{"compound": "normal As–As bond plus 2 extra H atoms near the interface of Al2O3 with As-terminated GaAs(001)", "system": "1.0 Å below the upper Al2O3/As-terminated GaAs(001) interface (interface 1), in the GaAs", "method": "TASK", "remark": "one site in one model; one charge is only metastable; the passivant doesn't stay bonded at the defect; the defect moves or rebonds away from this site; its depth differs with its charge; the same calculation in HSE06 missed its lab check", "defect transition level (+2/+1) above EV of GaAs [eV]": -2.61}